{"compound": "SnGePb", "space_group": "Imm2", "method": "PBEsol", "calculated energy gap [eV]": 0.00}
{"compound": "Cd2ZnTe3", "space_group": "P3m1", "system": "-3.6% biaxial strain in the (0001) plane, other dimensions held", "method": "PBE", "calculated energy gap [eV]": 0.69}
{"compound": "trigonal In4TeSe2S", "space_group": "P3m1", "method": "r2SCAN", "calculated energy gap [eV]": 0.54}
{"compound": "cubic Na3As", "space_group": "Fm-3m", "system": "-1% strain applied along the [110] axis", "method": "HSE06@PBE", "calculated energy gap [eV]": 0.86}
{"compound": "MgTiO3", "space_group": "R3c", "system": "on the lattice of MgSiO3", "method": "r2SCAN", "calculated energy gap [eV]": 4.18, "expt.": "unstrained MgTiO3 (R-3): band gap = 3.7 eV (298 K)"}
{"compound": "cubic Pb2HfRuO6", "space_group": "Fm-3m", "method": "r2SCAN", "calculated energy gap [eV]": 0.00}
{"compound": "cubic Cu2Te", "method": "LDA", "calculated energy gap [eV]": 0.00, "expt.": "Cu2Te (phase not stated): optical gap = 1.04 eV (optical)"}
{"compound": "W2SSe3", "space_group": "P-6m2", "system": "P-6m2 order with 15% unlike pairs", "method": "LDA", "calculated energy gap [eV]": 0.60}
{"compound": "orthorhombic Zr4CN3", "space_group": "Pmmm", "system": "lattice fixed to that of Ti4CN3", "method": "LDA", "calculated energy gap [eV]": 0.00}
{"compound": "trigonal CdTaSb2", "space_group": "P3m1", "method": "PBEsol", "calculated energy gap [eV]": 0.00}
{"compound": "orthorhombic Al6PAs3Sb2", "space_group": "Pmm2", "system": "+1.2% strain applied along the [010] axis", "method": "LDA", "calculated energy gap [eV]": 0.68}
{"compound": "orthorhombic Cs2MnTe2", "space_group": "Ibam", "system": "-3% strain applied along the [010] axis", "method": "HSE06", "calculated energy gap [eV]": 2.68}